monoclinic Sc5InN6 in C2/m was studied in PET-OMAD-S (machine-learned potential), where its shear modulus (Hill average) equals 135.6 GPa and its Young's modulus (Hill average) equals 331.1 GPa.